Simulation summary

Ta3N5 (space group Cmcm) (-3% uniaxial strain along [001]) was studied in PBEsol, where its hole effective mass (harmonic mean over directions) equals 0.455 m₀, its elastic strain energy equals 12.78 meV atom⁻¹ and its longitudinal stress in uniaxial tension (+) or compression (−) equals -10.78 GPa.

Sr3RuFe2O9 (space group P-3m1) (-1% biaxial strain in the (11-20) plane) was studied in r2SCAN, where its volume equals 11.6 Å³/atom.

MoO$_5$W (space group Amm2, #38) (at 2 GPa) was studied in HSE06, where its computed bandgap energy equals 0.00 eV.

Within PBEsol, P$_4$SY$_5$ (space group Immm, #71) is found to have a formation enthalpy of -1.83 eV atom⁻¹.